Calculations on niobium incorporated on the aluminum sublattice in InAl3As4 in P-43m, no. 215 (alloy with ordered site occupancies) with r2SCAN (remark: the spin is unsure) yield a N_unpaired (q = +2) of 0.0, a N_unpaired (q = +1) of 1, a N_unpaired (q = 0) of 2, a N_unpaired (q = -1) of 3, a μ_Nb in the PAW sphere at defect charge state q = +1 of 0.78 μ_B and a μ_Nb in the PAW sphere at defect charge state q = 0 of 1.38 μ_B.

Calculations on the third transition state in the aqueous cleavage of the Ge-N bond of GeF3-NH2 (a cluster model of the oxidised surface of a nitride of Ge) by F⁻ (3 further explicit waters, etchant at 1 mol/L, associative path; at this point: 2 H transfers) with ωB97M-V/SMD//B3LYP-D4 yield a Ge(central)–N(leaving) Wiberg index of 0.69, an intrinsic atomic orbital partial charge on the central germanium atom of 1.83 e and an intrinsic atomic orbital (IAO) charge of the departing nitrogen of -0.87 e.

Calculations on the recoil ejection of Zn from the surface of unterminated wurtzite-phase ZnO(10-10) (cell 1.34 nm², 0 K, Zn lying 0.34 Å below the highest atom (3 Zn-O bonds to the surface) recoiling with 10.81 eV at 50° from the outward normal, azimuth random and open, single trajectory) with r²SCAN molecular dynamics (remark: may be off, as the trajectory didn't conserve energy well) yield a restoring force on Zn at 14.52 fs of 0.54 eV/Å, a restoring force on Zn at 29.77 fs of 2.84 eV/Å, a restoring force on Zn at 45.56 fs of 1.66 eV/Å, a restoring force on Zn at 65.9 fs of 1.61 eV/Å, a restoring force on Zn at 94.42 fs of 0.97 eV/Å and a restoring force on Zn at 127.39 fs of 0.49 eV/Å.

With PBEsol, we obtain for the band of the Al-O stretch of OH bonded to two Al (one mode per cell) at the reacting site before the step O-HfCl3* + H2O → O-HfCl2(OH)* + HCl (earlier: HfCl4 binds at O-H and loses Cl as HCl) on hydroxylated α-Al2O3(0001) surface with 15.3 bridging OH groups per nm² (lateral cell size 1.4 nm²) a mean bond length ⟨r⟩ of the stretching bonds of 1.812 angstrom.

With HSE06, we obtain for bismuth incorporated on the zinc sublattice in Zn4SeS3 in P-43m, no. 215 (alloy with ordered site occupancies) (remark: spin-orbit coupling matters here, and is left out; the host's gap may be too narrow) a (+1/0) thermodynamic transition level above the valence band edge of 2.24 eV, a (+1/0) thermodynamic transition level below the conduction band edge of 0.79 eV, a (0/-1) thermodynamic transition level above the valence band edge of 2.79 eV and a (0/-1) thermodynamic transition level below the conduction band edge of 0.24 eV.

Calculations on Hf0.5Zr0.5O2:(Ba,W) in the polar Pca2₁ phase, on 3.12% and 3.12% of cation sites respectively (σ = 0, Hf15Zr15BaWO64 SQS (one configuration), homogeneous P reversal through Pbcm, O anions traversing the metal planes) with r2SCAN (remark: not checked against measurements) yield a ferroelectric switching barrier of 145.6 meV per formula unit, an energy difference between the reversed and initial states at fixed dopant positions of 3.2 meV per formula unit and a spontaneous polarization Ps (half the switched charge along c) of 69.7 μC/cm².

Calculations on thermal ALD of TiSi on Si-terminated TiSi(210) (axes b < c < a) from TiCpCl3, then Si3H8 (doses: 10 Pa for 2 s then 100 Pa for 10 s, with 5 s purges) with a mean-field microkinetic model on RPBE//rev-vdW-DF2 (worse than guessing on published processes) (remark: this model missed its lab check; the model has no sink for the precursor's carbon, so any that stays limits growth; some by-products' volatility is assumed; no growth of TiSi; that may be false, as this functional puts deposition too far uphill) yield a net areal density of Si atoms added per cycle at 100 °C of 0.00 atoms/nm², a net areal density of Ti atoms added per cycle at 100 °C of 0.00 atoms/nm², a net areal density of Si atoms added per cycle at 400 °C of 0.047 atoms/nm² and a net areal density of Ti atoms added per cycle at 400 °C of 0.023 atoms/nm².

Calculations on polar orthorhombic (Pca21) HfO2 with Mg on 3.12% of the cation sites and compensating vacancies on 1.56% of the O sites (clamped to the polar phase's (001) plane at +2% biaxial strain, in its own lowest orientation, one quasi-random Hf31MgO63 cell) with LDA (remark: not checked against measurements) yield a min(apc, bpc, cpc) of 4.915 angstrom, a bpc (apc ≤ bpc ≤ cpc) of 5.075 angstrom and a longest cell edge in the pseudocubic setting of 5.277 angstrom.

Calculations on the gas-phase ligand-exchange reaction Mo(CH2CHCH2)4 + AlH3 → MoH(CH2CHCH2)3 + AlH2(CH2CHCH2) with transition-state theory with Eckart tunneling on PBE0-D3(BJ)//ωB97X-D3(BJ) (remark: not checked against measurements; a lower saddle may exist; one step's saddle wasn't found in DFT; the pair may be trapped as a complex) yield a log10 k_HPL at 100 °C (k in cm³/molecule/s) of -14.8, a log10 k_HPL at 200 °C (k in cm³/molecule/s) of -14.4, a log10 k_HPL at 300 °C (k in cm³/molecule/s) of -14.1 and a log10 k_HPL at 400 °C (k in cm³/molecule/s) of -13.8.

With r2SCAN, we obtain for cubic SrTiO3 (Pm-3m) doped with Sb on 3.7% of the Ti sites (6.2×10²⁰ cm⁻³) (periodic charge-neutral doping, pristine r2SCAN lattice constants, SOC not included) (remark: the same calculation in HSE06 missed its lab check; forms that distort the whole host were lower) a calculated band gap change of the undoped host at the same electron concentration in a jellium background of 0.052 eV, an electron optical effective mass (undoped host, same electron concentration, jellium background) of 0.717 mₑ and a Drude plasma frequency of the pristine host with the same electron concentration and a uniform compensating background of 1.09 eV.

With LDA, we obtain for wurtzite GaN with Be on 16.7% of the cation sites and Si on 16.7% of the cation sites (stress-free, one quasi-random Ga32Be8Si8N48 cell, uniform polarization reversal through the layered hexagonal structure) (remark: the same calculation in r2SCAN+rVV10 missed its lab check; real films switch at far lower fields) a homogeneous-switching coercive field from the path's steepest slope, forward of 40.5 MV/cm and an Ec,int from the path's maximum slope, backward direction of 41.3 MV/cm.

Calculations on InGaZnO4:B (R3m, 11.1% substitution on the Zn site, [B] = 1.4×10²¹ cm⁻³) (crystalline, separate Ga and Zn layers, periodic dopants (q = 0, site sym. m), undoped r2SCAN cell, w/o SOC) with HSE06 on r²SCAN geometries (remark: this method missed its lab check; another form is close in energy, and other methods may prefer it) yield a calculated doped-minus-undoped band gap difference using the host-like band edges of -0.160 eV.

Calculations on a recoiling As atom in InGaAs2 (CuAu-ordered zinc blende structure, bonded to 2 Ga and 2 In, 144-atom cell at 0 K, kicked along [-1 0.89 0.53], 12° from pointing at a bonded neighbour, on a line that passes 0.5 Å from the Ga atom 2.4 Å ahead, one trajectory after a recoil of 10.9 eV) with r²SCAN molecular dynamics yield a distance of the primary knock-on atom (PKA) from its initial position at 60.41 fs of 1.06 angstrom, a distance of the primary knock-on atom (PKA) from its initial position at 92.69 fs of 1.06 angstrom, a distance of the primary knock-on atom (PKA) from its initial position at 140.48 fs of 0.76 angstrom, a distance of the primary knock-on atom (PKA) from its initial position at 199.79 fs of 0.65 angstrom, a distance of the primary knock-on atom (PKA) from its initial position at 304.79 fs of 0.17 angstrom and a distance of the primary knock-on atom (PKA) from its initial position at 454.79 fs of 0.60 angstrom.

Calculations on a defect pair of magnesium incorporated on the silicon sublattice and boron incorporated on the silicon sublattice in 4H-silicon carbide (4H polytype, charge -1, spin 1, on the quasi-cubic site of Si and the quasi-cubic site of Si, about C1 symmetry, nucleus: B with 4 C at 1.67 to 1.78 Å, part of the defect, 1.67 Å from the atom with the most spin) with HSE06 (remark: the ground state is unsure) yield a net spin within the atom's Voronoi cell of -0.002 electrons, a PAW-sphere s spin population of the atom of -0.004 electrons and a Np↑ − Np↓ in the atom's PAW sphere of -0.005 electrons.

With r²SCAN-D4/SMD//B3LYP-D4 with no outer waters and a literature proton hydration energy, we obtain for the aqueous equilibrium [Cr(C3H3O4)(H2O)4]²⁺ ⇌ [Cr(C3H2O4)(H2O)4]⁺ + H⁺ (ligand, in any protonation state: malonate) (remark: the same calculation in ωB97M-V/SMD missed its lab check; the method's mean absolute error on like measurements is 4.0 log units) a pK_a at 25 °C of -6.2.

With r²SCAN ΔSCF on r²SCAN+rVV10 geometries, we obtain for a surface Mo atom (bonded to H and 10 Mo, and to Al of the adsorbate; level with the adsorbate-free surface's top heavy atom) beside the adsorbed product of the step AlHMe2 → AlMe2* + H* on bare Mo(110) surface (at a coverage of 0.89/nm²) (remark: its lab check passed, but had no case like this; the product may have lower forms) a Mo 3d5/2 binding energy (referenced to the Fermi level, calibrated to one measured line) of 227.60 eV, a Mo 3d5/2 BE shift from the substrate signal of -0.29 eV, a ΔBE_initial(Mo 3d5/2) vs. substrate peak of -0.23 eV and a final-state component of the Mo 3d5/2 CLS (referenced to the substrate line) of -0.06 eV.

Calculations on interstitial Cl in amorphous In-Ga oxide (In:Ga = 1:5) (at a site where it rests at charge -1 as a chloride ion, with Cl bonded to In at 2.52 Å, Ga at 2.66 Å, Fermi level at the conduction band minimum, against ½Cl2) with HSE06 (relaxed in HSE06) (remark: a learned potential made the glass; not checked against measurements; one site in one model; includes a lasting rearrangement of the glass) yield an E^f (q = -1) of -1.05 eV.

With PW6B95-D3(BJ)//ωB97X-D3(BJ), we obtain for the gas-phase ligand exchange Cu(P(CH3)3)(acac) + SiH2Cl2 → Cu(P(CH3)3)Cl + SiH2ClOC(CH3)(CHC(CH3)(O)) (acac: acetylacetonate) (remark: not checked against measurements) a Δ‡H at 298 K (singlet PES, referenced to separated reactants) of -2.7 kJ/mol.

Calculations on dissociation of adsorbed Al(C2H5)F2 into adsorbed AlF2 and C2H5 on the Al-terminated (110) surface of D0₂₃ ZrAl3 with rev-vdW-DF2 yield an Al-C separation at the saddle point for the dissociating bond of 2.59 angstrom, a TS imaginary mode frequency with a frozen slab (absolute value) of 55 cm^-1, a net Bader charge of the adsorbate at the transition state of -1.34 e and a zero-point energy correction to the forward activation energy of -0.01 eV.

Calculations on Si–O bond cleavage in Si(OH)3-OSi(OH)3 (a cluster model of SiO2) by H3PO4 in aqueous solution (4 additional explicit H₂O, etchant at 1 mol L⁻¹, associative reaction path) with ωB97M-V/SMD//B3LYP-D4 (remark: this method missed its lab check) yield a ΔGRC relative to isolated reactants (T = 25 °C) of 14.8 kJ/mol, a free energy of TS1 (Si–O formation with H transfer) relative to the isolated reactants at 25 °C of 59.2 kJ/mol, a ΔG of the adduct intermediate with respect to the separate reactants at 25 °C of 28.8 kJ/mol, a G_rel of the second TS (Si–O bond rupture with 4 H transfers, 25 °C, isolated reactants = 0) of 75.0 kJ/mol and a Gibbs free energy change from the separated reactants to the product complex at 25 °C of 15.5 kJ/mol.

With DD-RSH-CAM, we obtain for ruthenium incorporated on the cadmium sublattice in zinc-blende cadmium telluride a ZPL for capture of a valence-band hole (initial charge state -1) of 1.26 eV, a relaxation energy for hole capture in charge state -1 of 0.14 eV, a photoluminescence peak energy for radiative recombination of a valence-band hole with the defect in charge state -1 of 1.13 eV and a free-to-bound emission linewidth at 300 K (hole capture in charge state -1) of 0.20 eV.

With rev-vdW-DF2, we obtain for the reaction 5 TiCpCl3(g) + 24 SiH2Cl2(g) → Ti5Si3(s) + 5 CpH(g) + 21 SiHCl3(g) + 11 H2(g) (remark: this method missed its lab check, putting depositions too far uphill) a reaction energy without zero-point or thermal corrections of 4.84 eV, a thermodynamic driving force as ΔG of reaction at 200 °C, each gas at 1 bar of 1.13 eV, a thermodynamic driving force as ΔG of reaction at 300 °C, each gas at 1 bar of 0.44 eV and a thermodynamic driving force as ΔG of reaction at 400 °C, each gas at 1 bar of -0.26 eV.

Calculations on the reaction AlBr2* + F* → Al vacancy + AlFBr2(g) at a top Al atom (originally bonded to 6 F) on α-AlF3(01-12) at its sixfold site (1.92 nm² cell) with RPBE//r²SCAN+rVV10 (remark: not checked against measurements; a state may be metastable) yield an energy to desorb the etch product of 2.00 eV.

With optB88-vdW on rev-vdW-DF2 geometries, we obtain for an ordered monolayer of the carboxylic acid C11H5F17O2 (R-COOH → RCOO* + ½ H2, R = 1H,1H,2H,2H-perfluorodecyl) on clean aluminum (111) surface (molecular coverage 2.42 nm⁻², 1 per periodic cell) (remark: not checked against measurements; a thicker slab binds a little more weakly) a reaction energy per molecule relative to the uncoated surface and gas-phase molecules (negative = favorable) of -2.90 eV.

With LAK on r²SCAN geometries, we obtain for an O atom (bonded to 3 Ga; 2.82 Å from the defect) at an O vacancy holding one H (charge -1; as H on metal; the missing O was bonded to 3 Ga; nearest metals Ga at 1.6 Å, In at 2.2 Å, Ga at 2.3 Å, Ga at 2.9 Å and Ga at 3.4 Å) in non-crystalline In-Ga oxide of metal composition In:Ga = 1:2 (remark: such values missed their lab check; a learned potential made the glass; metals trap two of the electrons, and in HSE06 such forms are almost never as stable as charge +1) a C_Q(¹⁷O) of 4.81 MHz.

Calculations on an Al atom (bonded to 3 N at 1.85 to 1.86 Å; 2.0 Å from the defect's centre; 3.5 Å into the Al0.25Ga0.75N from the interface at the N face (000-1) of GaN) at an N vacancy (charge +1; 4.1 Å into the Al0.25Ga0.75N from the interface at the N face (000-1) of GaN) in a stack of pseudomorphic Al0.25Ga0.75N/GaN(0001) with PBEsol ΔSCF on HSE06 geometries (remark: atoms' shifts narrowly missed their lab check; one small model of the interface; the alloy is an ordered stand-in; the frozen core made Al's shifts 12% off in test molecules) yield an Al 2p binding energy shift with respect to the same atom without the defect of 0.72 eV, a ΔEB^initial(Al 2p) vs. the same atom without the defect of 1.06 eV and a final-state relaxation contribution to the Al 2p BE shift vs. the same atom with no defect of -0.34 eV.

Calculations on the gas-phase dissociative ionization e⁻ + TeCl(NHtBu) → TeCl + NHtBu⁺ (rearranged) + 2 e⁻ with r²SCAN-D4//ωB97X-D3(BJ) (remark: not checked against measurements) yield a thermochemical onset at 0 K of 7.14 eV.

With optB88-vdW on rev-vdW-DF2 geometries, we obtain for an ordered monolayer of the carboxylic acid C5H10O2 (R-COOH → RCOO* + H*, R = butyl, H* on a surface anion) on bare (100)-oriented MgO surface (remark: not checked against measurements; a small difference, which magnifies errors) an energy change per molecule added on taking the packing density from 3.25 to 3.79 per nm² (negative if energy is released) of -1.7 eV and an energy change per molecule added on taking the packing density from 3.79 to 4.55 per nm² (negative if energy is released) of -2.5 eV.

Calculations on CCHCO on the (100) surface of iridium with rev-vdW-DF2 yield a q_ads (Bader) of -0.47 e, a ΔΦ upon adsorption (1 adsorbate per 1.19 nm²) of 0.00 eV and a highest harmonic vibrational frequency of the adsorbate of 3008 cm^-1.

Calculations on the reaction Si2H6* → 2 SiH3* on Co/Si-terminated CoSi(100) precovered with 0.6 iPr-dad per nm² (1.56 nm² cell, iPr-dad: 1,4-diisopropyl-1,4-diazabutadiene) with harmonic transition-state theory on optB88-vdW//rev-vdW-DF2 (remark: the same calculation in rev-vdW-DF2 missed its lab check on clean surfaces' barriers) yield a 300 °C reverse rate constant per site at unit coverages, log10(k/s⁻¹) of 5.0 and a common logarithm of the reaction probability per surface collision from the gas phase at 300 °C, layer blocking not included of 0.0.

Calculations on Ge grain-boundary diffusion in fcc Rh along the Σ5 (310)[001] symmetric tilt boundary with RPBE (remark: the same calculation in r2SCAN missed its lab check) yield a relative stability of substitutional Ge (energy above the lowest-energy Ge state there) of 0.00 eV, a substitutional germanium–rhodium vacancy pair energy relative to the most stable germanium state there of 1.04 eV and a relative stability of the Ge interstitial/interstitialcy (energy above the lowest-energy Ge state there) of 0.41 eV.

With HSE06, we obtain for a near-interface V_O–S complex for SiO2 on Si0.5Ge0.5(001) pseudomorphically strained to Si (z = 0.3 Å into Si0.5Ge0.5, with z = 0 at interface 1) (remark: one site in one model; shallow levels aren't counted) a stable charge state q for EF anywhere in the Si0.5Ge0.5 band gap of 0.00 e.